## monoclinic AcLaTl₂Te₃Se [C2/m]
HSE results
atomic volume: 38.2 Å^3/atom

## monoclinic Sn₃HfSSe₇ [Cm], +0.5% [010] uniaxial strain
rVV10 results
atomic volume: 26.6 Å^3/atom

## tetragonal Fe₂InS₂ [I4/mmm]
AM05 results
atomic volume: 16.6 Å^3/atom

## tetragonal Cs₂Ba₂PAs [P4mm]
HSE results
atomic volume: 44.6 Å^3/atom

## tetragonal Mn₃AuN [P4̄m2], -3% (110) biaxial strain
GGA-PBEsol results
atomic volume: 11.3 Å^3/atom

## trigonal ZrTiSe₂Te₂ [P3m1], 4.5 GPa
r2SCAN+D3(BJ) results
atomic volume: 23.7 Å^3/atom

## hexagonal Ba₂TlPCl₂ [P6̄m2], +4.5% (0001) biaxial strain
MS2 results
atomic volume: 36.9 Å^3/atom

## orthorhombic Hf₂Ir₃Ni₃ [Pmmm], +0.75% (010) biaxial strain
r²SCAN results
atomic volume: 14.2 Å^3/atom